First-principles data

Formula; Space group; Case; Theory; Remark; Specific surface energy [J/m2]
Dy10TiSi9O34; Cm; (31-2) surface; r2SCAN; may be polar; 1.4